DFT results

Compound & Symmetry & System & Method & Remark & Result \\
\hline
clean (0001) facet of Ru & - & reaction [C6H4N3]H* + Hf(NMe2)4 → [C6H4N3]Hf(NMe2)3* + HNMe2 (Hf(NMe2)4 = tetrakis(dimethylamido)hafnium) at a full inhibitor layer of benzotriazole (bound by benzotriazole → C6H5N3*; 1.9 per nm²), 1.57 nm² cell & r2SCAN+rVV10 & - & smaller reactive H-N separation at the transition state 1.22 Å; longer reacting H-N distance at the transition state 1.37 Å; smaller reactive Hf-N separation at the transition state 2.20 Å; longer reacting Hf-N distance at the transition state 3.50 Å \\
Ni$_{12}$Lu$_2$As$_7$ & No. 174 & r2SCAN structure & r2SCAN + spin-orbit coupling + Boltzmann transport with a constant mean free path & the same calculation in r2SCAN missed its lab check; so anisotropic that a polycrystal's value can lie far from the mean & 295 K Hall concentration (unsigned, from the mean Hall coefficient) 0.700 ×10²² cm⁻³; 295 K Hall mobility per nm of MFP 3.25 cm²/Vs \\
wurtzite AlN with Zn on 16.7% of the cation sites and Ti on 16.7% of the cation sites & - & stress-free, one quasi-random Al32Zn8Ti8N48 cell & r2SCAN+rVV10 & - & mean Z* of Al normal to the c axis 2.67 e; Z*$_{33}$(Al), mean, with axis 3 along c 2.81 e; mean Z* of Zn normal to the c axis 1.84 e; Z*$_{33}$(Zn), mean, with axis 3 along c 2.00 e; mean Z* of Ti normal to the c axis 3.51 e; Z*$_{33}$(Ti), mean, with axis 3 along c 3.84 e \\
elemental silicon & - & Se-vacancy complex ($\mathrm{Se_{Si}}$–$\mathrm{V_{Si}}$), charge -1, spin 1/2, about Cs symmetry, nucleus: Se with 3 Si at 2.43 Å, part of the defect, 3.61 Å from the atom with the most spin & PBEsol on HSE06 geometries & not a gapped ground state in this method; sensitive to the k-mesh; rough, as it's sensitive to the k-mesh; the isotropic part lacks core polarization; in a test radical the isotropic part was over 25% off the all-electron value & A$_{iso}$(⁷⁷Se) 40.9 MHz; ⁷⁷Se dipolar hyperfine constant T (A∥ = A$_{iso}$ + 2T) -2.82 MHz \\
NF$_3$ precursor or reactant on an unpassivated β-Ga$_2$O$_3$(010) surface & - & coverage 0.73 per nm², intact & HSE06-D3//r2SCAN+rVV10 & not checked against measurements; the surface is metastable, as it has a lower form; at best metastable, as a reacted form is lower in r2SCAN+rVV10 & ΔE$_{ads}$ (negative means binding) -0.36 eV \\
Pt-doped W(100) (one substitutional Pt in the topmost layer) & - & - & r2SCAN+rVV10 on rescaled rev-vdW-DF2 geometries & the same calculation in rev-vdW-DF2 missed its lab check on pure metals & E$_{sub}$ (Pt replacing W, solid Pt and W as references) -1.38 eV; E$_{seg}$ (vs. equivalent site 4.6 Å deep, negative when this site is preferred) -2.21 eV \\
clean Cu(111) single-crystal surface & - & ordered monolayer of the amine C6H7N (R-NH2 → RNH2*, R = phenyl), 4.55 molecules per nm², 2 per cell & rev-vdW-DF2 & this kind of calculation missed its lab check; such changes were mostly too negative; not every molecule is bonded to the surface & work function change upon coating -1.42 eV \\
Cl on O's site in amorphous In-Ga oxide (In:Ga = 2:1) & - & at an O site originally bonded to Ga at 1.90 Å, In at 2.14 Å, In at 2.20 Å, In at 2.43 Å, Fermi level at the conduction band minimum, against ½Cl2 and ½O2 & r2SCAN & a learned potential made the glass; not checked against measurements; one site in one model & formation energy at charge +1 2.14 eV \\